Q: What does r²SCAN give for an In atom (bonded to 5 O; 3.59 Å from the defect) at interstitial H (charge -1; as H on metal; nearest metals Zn at 1.7 Å, Zn at 2.0 Å, In at 2.4 Å, In at 2.8 Å and Ga at 3.6 Å) in amorphous InGaZnO_x (In/Ga/Zn molar ratio 2/3/1) (remark: not checked against measurements; a learned potential made the glass; usually not the lowest form at this charge; includes a lasting rearrangement of the glass; without the cell's charged background, about 0.2 eV higher per unit of positive charge; with the core hole its sign may differ)?
A: The initial-state In 1s binding-energy shift (relative to its element's mean in the defect-free film) is -0.13 eV and the initial-state In 1s binding-energy shift (relative to the same atom without the defect) is 0.05 eV.

Q: What does r²SCAN give for an In atom (bonded to 6 O; 2.61 Å from the defect) at interstitial H (charge +1; as a hydroxyl; nearest metals Zn at 2.3 Å, In at 2.5 Å, In at 2.6 Å, In at 2.8 Å and In at 2.9 Å) in amorphous In-Zn oxide (In:Zn = 1:2) (remark: not checked against measurements; a learned potential made the glass; without the cell's charged background, about 0.2 eV higher per unit of positive charge; with the core hole its sign may differ)?
A: The initial-state In 1s binding-energy shift (relative to its element's mean in the defect-free film) is 0.02 eV and the initial-state In 1s binding-energy shift (relative to the same atom without the defect) is 0.15 eV.

Q: What does r²SCAN give for an In atom (bonded to 5 O; 3.69 Å from the defect) at an O vacancy holding one H (charge +1; as H on metal; the missing O was bonded to 3 In and 1 Zn; nearest metals In at 2.3 Å, In at 2.4 Å, In at 2.4 Å, Zn at 2.7 Å and In at 2.9 Å) in non-crystalline In-Zn oxide of metal composition In:Zn = 2:1 (remark: not checked against measurements; a learned potential made the glass; the structure isn't a minimum in HSE06; includes a lasting rearrangement of the glass; without the cell's charged background, about 0.2 eV higher per unit of positive charge; with the core hole its sign may differ)?
A: The initial-state In 1s binding-energy shift (relative to its element's mean in the defect-free film) is -0.06 eV and the initial-state In 1s binding-energy shift (relative to the same atom without the defect) is -0.06 eV.

Q: What does r²SCAN give for an In atom (bonded to 6 O; 2.89 Å from the defect) at two interstitial H from a split H2 (charge 0; as one H on metal and a hydroxyl; the metals nearest to either H are Zn at 1.7 Å, Zn at 1.8 Å, In at 2.7 Å, Zn at 2.7 Å and Zn at 2.7 Å) in amorphous In-Ga-Zn oxide (In:Ga:Zn = 5:1:6) (remark: not checked against measurements; a learned potential made the glass; with the core hole its sign may differ)?
A: The initial-state In 1s binding-energy shift (relative to its element's mean in the defect-free film) is -0.22 eV and the initial-state In 1s binding-energy shift (relative to the same atom without the defect) is 0.31 eV.